First-principles data

HSE06 run on N-diniobium pentoxide(20-1) surface [C2/m], terminated by O (out of NbO), with Nb (out of NbO2), 2 O (out of NbO2), Nb (out of NbO) and 2 O beneath, from the bulk band edges finished: electron affinity χ = 3.87 eV; vs experimental value: Nb2O5 (phase not stated): electron affinity 4.25 eV (from conduction band minimum versus vacuum)
r2SCAN run on strontium yttrate(001) surface [Cmcm], SrO-terminated, with O beneath, from the bulk band edges finished: electron affinity χ = 1.04 eV
HSE06 run on Ho(TeO3)Cl [Pnma], (101) surface, ending in O over Te and Cl, from the bulk band edges (remark: 4f levels left out) finished: electron affinity χ = 2.83 eV
r2SCAN run on Ba(PF6)F [P-1], (010) surface, ending in half a plane of F over F, from the bulk band edges finished: electron affinity χ = 1.45 eV